Simulation summary

Compound	Space group	Theory	Result
intermetallic Rh₂PtSn₂	Cmc2₁, no. 36	r²SCAN	total DOS at the Fermi energy calculated with SOC 0.43 per eV per atom
intermetallic SrAu₃Al₂	Cmcm, no. 63	r²SCAN	total DOS at the Fermi energy calculated with SOC 0.37 per eV per atom
Sr₂PdPt₃Sb₄ (strontium palladium platinum antimonide)	P4̄m2, no. 115	r²SCAN	total DOS at the Fermi energy calculated with SOC 0.48 per eV per atom
Ta₄GaGe (tantalum gallium germanide)	P4/mcc, no. 124	r²SCAN	total DOS at the Fermi energy calculated with SOC 0.50 per eV per atom
intermetallic Ru₂Rh₃Pt	Cmcm, no. 63	r²SCAN	total DOS at the Fermi energy calculated with SOC 1.09 per eV per atom; cohesive energy with SOC 5.51 eV/atom
NaAuP	C2/m	r²SCAN	total DOS at the Fermi energy calculated with SOC 0.05 per eV per atom
CuMnSnSe₄ (copper manganese tin selenide)	Imma, no. 74	r²SCAN	total DOS at the Fermi energy calculated with SOC 0.29 per eV per atom
MgPd9Sb2	P4/mmm	r²SCAN	total DOS at the Fermi energy calculated with SOC 0.22 per eV per atom
TiBi2	Fddd	r²SCAN	total DOS at the Fermi energy calculated with SOC 0.43 per eV per atom
TlAg₂ZrBr₈ (thallium silver zirconium bromide)	P2/m, no. 10	r2SCAN+rVV10	total DOS at the Fermi energy calculated with SOC 0.14 per eV per atom
Pd₂GaTe (palladium gallium telluride)	P2₁/c, no. 14	r²SCAN	total DOS at the Fermi energy calculated with SOC 0.33 per eV per atom
intermetallic HfTiIr	Imma, no. 74	r²SCAN	total DOS at the Fermi energy calculated with SOC 0.72 per eV per atom; cohesive energy with SOC 6.54 eV/atom